Calculated properties

Cd3MnS3Se (Amm2) by TASK → net magnetic moment μ 0.62 μB per atom
Ga4TeSeS2 (P1) by SevenNet-0+D3(BJ) (machine-learned potential) → ΔEf -0.58 eV/atom
TiNbZn4 (F-43m) by vdW-DF → DOS near EF (about ±0.2 eV) 1.153 states/eV per atom
MnCo2Ge (Fm-3m) by SevenNet-l3i5 (machine-learned potential) → atomic volume 11.8 Å3/atom